DFT results

According to DFT (r2SCAN), Y3N2S in P-3m1, trigonal has an absorption cross section per particle volume (C_abs/V) for a small sphere immersed in water, 400 to 700 nm of 12 μm²/μm³ and an absorption cross section per particle volume (C_abs/V) for a small sphere immersed in water, 700 to 1350 nm of 26 μm²/μm³. At the DFT (r2SCAN) level, MoRh6Ga in P4/mmm, tetragonal shows a number of 4p electrons per gallium atom in filled states of 2.1 and a normalized first moment of the occupied Ga 4p projected density of states about E_F of -3.96 eV. According to r2SCAN+rVV10, Cs2Li2HfTe4 in C222, orthorhombic has an electron m* (∥ a) of 0.70 m_0, an electron m* (∥ c) of 0.92 m_0 and a m_e* along b of 2.0 m_0. According to r2SCAN+U+rVV10 shifted to the HSE06 gap, TlPbTiBr6 in P1, triclinic has a long-wavelength refractive index of 2.17, an optical dielectric constant of 4.69, a n at 589 nm of 2.27, a static electronic birefringence of 0.114, a double refraction for 589 nm light of 0.144 and a direct absorption onset at α = 1 μm⁻¹ of 2.60 eV. According to DFT (r2SCAN), BaNiCuSi in P63mc, hexagonal has a number of 5p electrons per barium atom in filled states of 6.0, a normalized first moment of the occupied Ba 5p projected density of states about E_F of -14.02 eV, a number of 3d electrons per nickel atom in filled states of 9.0, a normalized first moment of the occupied Ni 3d projected density of states about E_F of -1.79 eV, a number of 3d electrons per copper atom in filled states of 9.7 and a normalized first moment of the occupied Cu 3d projected density of states about E_F of -3.50 eV. At the DFT (r2SCAN) level, Pt9CuGa2 in P4/mmm, tetragonal shows a Pt-5d N(E_F) per eV per Pt atom of 0.93, a Cu-3d N(E_F) per eV per Cu atom of 0.54, a Ga-4s N(E_F) per eV per Ga atom of 0.20 and a Ga-4p N(E_F) per eV per Ga atom of 0.13. At the r2SCAN+rVV10 shifted to the HSE06 gap level, RbAgZrBr6 in P-31c, trigonal shows a direct absorption onset at α = 1 μm⁻¹ of 3.17 eV, a computed onset energy in excess of the band gap E_g of 0.01 eV, a direct absorption onset at α = 10 μm⁻¹ of 3.33 eV, a direct optical absorption coefficient α at λ = 589 nm of 0.00 per μm and a theoretical maximum power conversion efficiency of a 0.5 μm thick solar cell from direct absorption of 2.7 %. At the DFT (r2SCAN) level, ScB9N in R-3m, rhombohedral shows a CIE L* of 56, a color coordinate a* of -9, a CIELAB b* of -7 and a C*_ab of 11. At the r2SCAN+U level, Mg4Mn9O13 in R3m, rhombohedral shows an electron DOS effective mass of 0.46 m_0, an effective conduction band density of states (300 K) of 7.9e+18 cm^-3, an energy separation to the next conduction band of the same spin of 0.30 eV, an effective mass of holes of 4.0 m_0, a DOS effective mass m*_DOS (holes) of 3.9 m_0 and a N_v at 300 K of 1.9e+20 cm^-3. At the DFT (r2SCAN) level, Sc3Ni2Ge4 in C2/m, monoclinic shows a number of 3d electrons per scandium atom in filled states of 1.9, a normalized first moment of the occupied Sc 3d projected density of states about E_F of -2.17 eV, a number of 3d electrons per nickel atom in filled states of 8.9, a normalized first moment of the occupied Ni 3d projected density of states about E_F of -2.23 eV, a number of 4s electrons per germanium atom in filled states of 1.4 and a normalized first moment of the occupied Ge 4s projected density of states about E_F of -9.17 eV. According to r2SCAN+U+rVV10, KCoScCl6 in C2, monoclinic has an effective mass of electrons of 26.00 m_0. At the DFT (r2SCAN) level, Sr2Rh3Pt in R-3m, rhombohedral shows a mean Bader charge on strontium atoms of 1.31 e, a mean Bader charge on rhodium atoms of -0.56 e and a mean Bader charge on platinum atoms of -0.93 e.